First-principles data

GGA-PBEsol run on Pd at the (11-21)[1-100] symmetric tilt grain boundary in hcp Ru, one solute atom per 0.84 nm² (remark: the same calculation in r2SCAN missed its lab check) finished: segregation energy at the most stable site, relative to a substitutional site in bulk Ru (negative = favorable segregation) = -0.26 eV
GGA-PBEsol run on Ni (Fm-3m, cubic), unsupported 1.4-nm-thick nanosheet with (111) faces, made, 7-layer slab at 300 K, current in the [10-1] direction (remark: not checked against measurements) finished: width-normalised Sharvin conductance G_Sh/W = 29.2 G₀/nm, area-specific ballistic conductance G_bal/A = 1.62 ×10¹⁵ S/m², specific ballistic conductance (G/A) divided by its bulk value = 0.850, σ/σ_bulk in the constant relaxation time approximation with τ = τ_bulk = 0.825, relative contribution of the majority spin channel to the total ballistic conductance = 32 %
a collision-limit estimate on PBE0-D3(BJ) run on gas-phase reaction Ta(SiCl3)Cl4 → TaCl4 + SiCl3 (remark: not checked against measurements) finished: maximum possible log10 k∞ at 200 °C, k∞ in s⁻¹ = -0.6, maximum possible log10 k∞ at 300 °C, k∞ in s⁻¹ = 2.9
HSE06 ΔSCF on r2SCAN+rVV10 geometries run on bixbyite (Ia-3) Y2O3 with a hydroxylated (111) face carrying bridging OH at an areal density of 3.1 nm⁻², surface Y atom (bonded to 6 O, and to O of the adsorbate; 1.5 Å below the adsorbate-free surface's top heavy atom) beside reacted acetic acid (split into C2H3O2 (on Y) and H (on O)), surface coverage 0.52 nm⁻² (remark: its lab check passed, but had no case like this; other products may be lower; less sure for a transition metal in a compound) finished: Y 3d5/2 binding energy shift relative to the substrate peak = 0.51 eV